First-principles data

Crystal	Case	Functional	Remark	Result
a-ZrO2/a-Al2O3 interface with a nearby oxygen vacancy	mixed Al/Zr coordination (1 Al, 3 Zr), 0.6 Å inside a-ZrO2 from interface 2, E_F at the top of the a-ZrO2 valence band, μ set by molecular O2	HSE	one site in one model; not checked against measurements	ΔE_f, charge state +1 2.58 eV; ΔE_f, charge state 0 6.07 eV
CHCHCH adsorbed on Si-terminated hexagonal MoSi2(10-11)	-	RPBE//rev-vdW-DF2	the same calculation in rev-vdW-DF2 missed its lab check	formation energy referenced to gas-phase CH4 and H2 3.53 eV